{"compound": "SrMgCu2", "space_group": "R3m", "method": "SevenNet-l3i5 (machine-learned potential)", "bulk elastic modulus [GPa]": 35}
{"compound": "tetragonal PtNiCu6", "space_group": "P4/mmm", "method": "DFT (PBEsol)", "bulk elastic modulus [GPa]": 191}
{"compound": "TiPd2In", "space_group": "Fm-3m", "method": "DFT (PBEsol)", "bulk elastic modulus [GPa]": 163}
{"compound": "NbNi5", "space_group": "P-62m", "method": "PET-OMat-S (machine-learned potential)", "bulk elastic modulus [GPa]": 206}
{"compound": "cubic VCo3S4", "space_group": "P-43m", "method": "DFT (PBEsol)", "bulk elastic modulus [GPa]": 70}
{"compound": "rhombohedral NaInTe2", "space_group": "R-3m", "method": "PET-OMat-S (machine-learned potential)", "bulk elastic modulus [GPa]": 28}
{"compound": "tetragonal BaAuIn5", "space_group": "P4/mmm", "method": "MACE-MPA-0 (machine-learned potential)", "bulk elastic modulus [GPa]": 38}
{"compound": "hexagonal Li5Ag", "space_group": "P-62m", "method": "MACE-MPA-0 (machine-learned potential)", "bulk elastic modulus [GPa]": 20}
{"compound": "tetragonal Y2InCu3", "space_group": "P4mm", "method": "PET-OMat-S (machine-learned potential)", "bulk elastic modulus [GPa]": 70}
{"compound": "tetragonal Ag3ZnIn2", "space_group": "P4/mmm", "method": "DFT (PBEsol)", "bulk elastic modulus [GPa]": 84}
{"compound": "NaO3At", "space_group": "R3c", "method": "PET-MAD-S 1.6 (machine-learned potential)", "bulk elastic modulus [GPa]": 46}
{"compound": "monoclinic La4S4TeSe", "space_group": "C2/m", "method": "PET-OMAD-S (machine-learned potential)", "bulk elastic modulus [GPa]": 40}